Simulation summary

According to HSE06, Y2Cu2O2SeS (P4mm, tetragonal) has a computed band gap of 2.55 eV. At the r²SCAN+rVV10 level, C38H20F12N4O4Pd2 (P-1, triclinic) shows a computed band gap of 0.63 eV. According to HSE06, KRhSnO4 (Imma) has a computed band gap of 3.07 eV. According to HSE06, Rb5GdCr4O16 (P2/m, monoclinic) has a computed band gap of 3.88 eV. At the HSE06 level, CoPtCu (P4/nmm) shows a computed band gap of 0.00 eV. At the HSE06 level, Sr2Pb3O8 (C2/m) shows a computed band gap of 2.45 eV. According to HSE06, CrGeTe3 (Cmc2_1, orthorhombic) has a computed band gap of 0.00 eV. In experiments on CrGeTe3 (phase not stated), the band gap is 0.86 eV (77 K, at surface of bulk sample, scanning tunnelling spectroscopy). At the r²SCAN level, Ti4GaC2As (P-6m2, hexagonal) shows a computed band gap of 0.00 eV. At the HSE06 level, NaZnHf2F11 (C2/m, monoclinic) shows a computed band gap of 8.91 eV. According to r²SCAN, HfRhCuZn (I-4m2, tetragonal) has a computed band gap of 0.00 eV. At the r²SCAN level, BaLa7Mg5Nb3O24 (Cm, monoclinic) shows a computed band gap of 3.50 eV. At the HSE06 level, ZnGaON (Pmc2_1, orthorhombic) shows a computed band gap of 2.67 eV. According to HSE06, CoTaTe2 (P3m1, trigonal) has a computed band gap of 0.84 eV. At the HSE06 level, K2La2SnS6 (C2/m, monoclinic) shows a computed band gap of 2.38 eV. According to r²SCAN+rVV10, Zr3I2Br4 (P3m1, trigonal) has a computed band gap of 0.53 eV. At the r²SCAN level, Ba(IO3)2 (C2/c, monoclinic) shows a computed band gap of 4.13 eV.